First-principles data

We ran GLLB-SC on TiO2 (P3221) (-0.8% uniaxial strain along [1-100]) (remark: doubtful) and found that its hole mass (harmonic mean over directions) is 2.169 m_e. When unstrained TiO2 (anatase, I41/amd) is measured, the hole mass is 0.8 m_e.
When Sr3ReH7 (P63/mmc) (-3% uniaxial strain along [0001]) is calculated with AM05 (remark: doubtful), the hole mass (harmonic mean over directions) is 1.078 m_e.
When Ge3Si3N8 (Cc) (+1.5% biaxial strain in the (001) plane, other dimensions held) is calculated with r²SCAN (remark: doubtful), the hole mass (harmonic mean over directions) is 1.461 m_e.
When Ga3AlN4 (Pm) is calculated with GGA-PBE, the hole mass (harmonic mean over directions) is 0.559 m_e.
We ran r2SCAN+rVV10 on LiSbS3 (R3c) and found that its hole mass (harmonic mean over directions) is 0.795 m_e.
We ran GGA-PBEsol on HfSiO4 (P-6m2) (-1.5% biaxial strain in the (0001) plane) and found that its hole mass (harmonic mean over directions) is 1.923 m_e, its energy relative to the unstrained cell is 4.650 meV/atom and its mean in-plane stress, positive in tension is -2.035 GPa.
When Mo2SSe3 (P-6m2) (-1.5% biaxial strain in the (0001) plane, other dimensions held) is calculated with SCAN, the hole mass (harmonic mean over directions) is 1.214 m_e.
We ran vdW-DF-cx on TiSn3S3Se5 (P3m1) (+1% biaxial strain in the (0001) plane, other dimensions held) (remark: doubtful: the gap is so narrow that the bands may be inverted) and found that its hole mass (harmonic mean over directions) is 0.776 m_e.
We ran GGA-PBEsol on ZrHf3O8 (Cm) (remark: doubtful) and found that its hole mass (harmonic mean over directions) is 4.708 m_e.
When InGa2AlO6 (Cm) (-1.6% biaxial strain in the (001) plane) is calculated with GGA-PBE (remark: doubtful), the hole mass (harmonic mean over directions) is 2.776 m_e.
When a sheet of SnSSe (-1.6% biaxial strain in its plane) is calculated with GGA-PBE, the hole mass (harmonic mean over directions) is 0.347 m_e, the energy relative to the unstrained cell is 5.445 meV/atom and the mean in-plane stress, positive in tension is -1.355 N/m.
When cubic PbHfO3 is calculated with GGA-PBE (remark: doubtful), the hole mass (harmonic mean over directions) is 1.563 m_e.